First-principles data

Calculations on ScTaN2O in Fmm2, No. 42 with DFT-LDA yield a volume of 12.1 Å³/atom.
Calculations on Al6N5P in P31m, No. 157 with GGA-PBEsol yield an elastic constant C33 of 318.4 GPa, an elastic constant C44 of 87.34 GPa, a Poisson's ratio (Hill average) of 0.264, a longitudinal speed of sound in a polycrystal of 9.841 km/s, a transverse speed of sound in a polycrystal of 5.570 km/s and an elastic Debye temperature of 811.9 K.
With vdW-DF-cx, we obtain for antiferroelectric NaCN a formation energy of -0.27 eV/atom. Measurements on NaCN (Fm-3m) find a formation enthalpy of -87.5 kJ/mol (298 K).
With r²SCAN, we obtain for foordite (SnNb2O6) (biaxially strained by -1.5% in the (001) plane) a computed smallest direct gap of 1.971 eV.